First-principles data

## TiNi2Al5 [I4/mmm], neutral C interstitial, 32-atom cell
AM05 results
density of states within about 0.4 eV of the Fermi level: 0.321 states/eV per atom

## rhombohedral CBiO₃ [#166], isolated sheet, 2 layers
TASK results
computed smallest direct gap: 3.407 eV

## rhombohedral ErRbO₂ [#166]
PBEsol results
largest spin moment on one atom: 2.858 μB

## trigonal Y₃AsTe₂ [#164], La on the Y site (next to 3 As and 3 Te), 1 in 12
SevenNet-l3i5 (machine-learned potential) results
substitution energy: -0.28 eV

## monoclinic Al₂In₃AsSb₄ [#5], neutral In-site vacancy (next to 4 Sb), 30-atom cell
r2SCAN results
mean outward shift of the defect site's first shell of neighbours: -0.370 Å
largest shift of a host atom: 0.470 Å

## Mg2HgZn3Te6 [P3m1], neutral Te vacancy (site 3 of 6), 36-atom cell, from the pure elements
vdW-DF-cx results
remark: doubtful: it includes the strain energy of another functional's geometry
defect formation energy: 2.20 eV

## tetragonal Ni₃Ti₅ (1 1 0) [#123], 4.2 Å film
LDA results
work function: 3.86 eV

## RuBiO4 [P21/c], (001) surface, 11.0 Å film
PBEsol results
mean distance to the nearest neighbour: 1.956 Å
distance between the film's outermost nuclei: 10.09 Å
shortest distance between two atoms: 1.798 Å

## monoclinic Ag₃KTe₂ (1 1 0) [#12], 8.6 Å film
TM results
ionization potential: 4.07 eV

## monoclinic AuLa₄Br₅ [#12]
r2SCAN results
density of states within about 0.2 eV of the Fermi level: 0.498 states/eV per atom

## MgIrGe [P4/nmm], Cu substituting for Ir, 1 in 8
HSE03 results
density of states within about 0.4 eV of the Fermi level: 0.359 states/eV per atom

## monoclinic MnSe₂O₅ (0 0 1) [#15], 12.7 Å film
HISS results
computed band gap: 4.58 eV

## rhombohedral Sn₄AuNi₂ (112̄0) [#166], 8.4 Å film
PBEsol results
work function: 4.57 eV

## monoclinic InAgSr₆ [#12], neutral In antisite on the Sr site (13-fold site), 32-atom cell, from the pure elements
r2SCAN+SOC results
remark: doubtful: it includes the strain energy of another functional's geometry
defect formation energy: 0.31 eV

## tetragonal Pd₅Ti₃ [#123], Pb on the Ti site (next to 10 Pd and 4 Ti), 1 in 12
PBEsol results
density of states within about 0.4 eV of the Fermi level: 0.791 states/eV per atom

## monoclinic Co₃Ir₆Sc₂Zr [#12]
LDA results
density of states within about 0.4 eV of the Fermi level: 1.279 states/eV per atom
spin polarisation near the Fermi level: -19.89 %
largest spin moment on one atom: 0.595 μB

## triclinic Pb₂Se₅ [#1], neutral Se-site vacancy (site 4 of 5), 35-atom cell
r2SCANh results
computed widest gap near the Fermi level: 1.063 eV
computed gap between filled and empty levels: 1.063 eV

## Lu2ScAlO6 [R3]
LDA results
computed widest gap near the Fermi level: 4.000 eV
computed gap between filled and empty levels: 4.000 eV

## orthorhombic AlWO₄ [#65], Si on the O site (next to 1 Al and 2 W), 25% Si
MS-PBEl results
density of states within about 0.4 eV of the Fermi level: 0.282 states/eV per atom

## tetragonal ZnHg₂Cd₂S₅ [#119]
r2SCAN results
mean electron mass: 0.11 electron masses

## trigonal Ag₂AuMg₃ [#164], neutral Mg-site vacancy (next to 7 Ag and 1 Au), 36-atom cell
HSE06 results
density of states within about 0.4 eV of the Fermi level: 0.246 states/eV per atom

## Na2TiTeO6 [R-3]
r2SCAN results
hole mass (harmonic mean over directions): 2.358 m_e

## orthorhombic ruthenium diboride, vanadium on the Ru site, 1 in 8
r2SCAN results
lattice constant a: 2.878 Å
lattice constant b: 4.597 Å
lattice constant c: 4.029 Å
mean distance from the doped site to its 8 nearest neighbours: 2.174 Å
change in volume per atom: -0.861 %

## triclinic Zn₂Sn₂P₂BiSb [#1]
HSE06 results
volume: 27.3 Å³ per atom